Computed values

When the monoclinic BrTe2ThTl (001) surface in P21/m (9.1 Å thin film) is calculated with MACE-MPA-0 (machine-learned potential), the specific surface energy is 0.1 J m-2.
We ran r2SCAN on the tetragonal AlCaPt2Si (100) surface in P4/nmm (4.1 Å thin film) and found that its specific surface energy is 1.2 J m-2.
We ran HSE06 on the hexagonal CdMgSe3Zn (10-10) surface in P63mc (7.2 Å thin film) and found that its specific surface energy is 0.3 J m-2.
We ran SG4 on the orthorhombic As2CaHgSr (010) surface in Cmc21 (17.0 Å thin film) (remark: doubtful: it includes the strain energy of another functional's geometry) and found that its specific surface energy is 0.7 J m-2.
When the tetragonal TiVW (100) surface in P4/nmm (7.7 Å thin film) is calculated with HSE06 (remark: doubtful: it includes the strain energy of another functional's geometry), the specific surface energy is 2.6 J m-2.
When the rhombohedral ordered Ga0.4Al0.6As0.4Sb0.6 (11-20) surface in R3m (4.2 Å thin film) is calculated with PBEsol, the specific surface energy is 0.5 J m-2.
We ran PBEsol on the rhombohedral Ag3Al (11-20) surface in R-3m (4.3 Å thin film) and found that its specific surface energy is 1.2 J m-2.
When the orthorhombic ordered InP0.5As0.5 (010) surface in Pmc21 (21.9 Å thin film) is calculated with optB86b-vdW (remark: doubtful: it includes the strain energy of another functional's geometry), the specific surface energy is 0.6 J m-2.
When the cubic CoHfRuSc (110) surface in F-43m (4.4 Å thin film) is calculated with r2SCAN+rVV10, the specific surface energy is 2.3 J m-2.
We ran LDA on the (11-20) surface of CsNa5Bi2 in P3m1 (10.9 Å film) (remark: doubtful: it includes the strain energy of another functional's geometry) and found that its specific surface energy is 0.4 J m-2.
When the rhombohedral CsS2Sm (11-20) surface in R-3m (4.2 Å thin film) is calculated with PBEsol, the specific surface energy is 0.5 J m-2.
When the tetragonal Be2N2Sr (100) surface in I4/mcm (5.6 Å thin film) is calculated with HSE12 (remark: doubtful: it includes the strain energy of another functional's geometry), the specific surface energy is 2.1 J m-2.
We ran PBEsol on the alpha-copper(I) tetrabromoaluminate (101) surface in P-42c (10.0 Å thin film) and found that its specific surface energy is 0.1 J m-2.
When the tetragonal Pt2Rh (001) surface in I41/amd (17.4 Å thin film) is calculated with PET-MAD-S 1.6 (machine-learned potential), the specific surface energy is 2.4 J m-2.
We ran PBEsol on the double perovskite Ba2CaO6Te (110) surface (8.9 Å thin film) and found that its specific surface energy is 1.1 J m-2.
We ran PBEsol on the hexagonal CMo2N2Ta (11-20) surface in P-6m2 (5.8 Å thin film) and found that its specific surface energy is 3.2 J m-2.